Simulation summary

r²SCAN+rVV10 run on Cu4PtZr in F-43m, #216 finished: mass per unit volume = 11.28 g/cc, signed distance to the hull of all other phases (positive above) = -39 meV per atom, cohesive energy Ec = 5.21 eV per atom, D(EF) = 0.24 per eV per atom
HSE06 hybrid DFT run on BeHgSe2 in I-42d, #122 finished: calculated electronic band gap = 1.9 eV
r2SCAN meta-GGA run on MgIn2SnAs4 in I-42m finished: shear modulus of elasticity = 27 GPa, tensile modulus = 69 GPa
r²SCAN+rVV10 run on Cd2HgTe2Se in Cmc21, #36 finished: net magnetic moment μ = 0.0 μB/atom
r²SCANh run on Ag2MgSiTe4 in I-42m finished: calculated minimum direct band gap = 1.52 eV, calculated Eg (with SOC) = 1.32 eV, mass per unit volume = 5.18 g/cc, signed distance to the hull of all other phases (positive above) = 16 meV per atom
r2SCAN meta-GGA run on LuFe2BC in Cmcm finished: net magnetic moment μ = 0.0 μB/atom
r2SCAN meta-GGA run on Au2MgF8 in P21/c, #14 finished: elongation of the equilibrium morphology = 1, flatness of the minimum-surface-energy crystal shape = 1.53, Wulff area ratio A_{hkl}/A_total for the dominant form = 34 %, weighted surface energy of the Wulff shape = 0.35 J/m², nanoparticle formation energy (size 5 nm) = -1.877 eV per atom, ECS sphericity = 0.90
r2SCAN meta-GGA run on InSc7La8O24 in P-1, #2, (1-10) surface plane finished: surface energy per unit area = 1.2 J/m²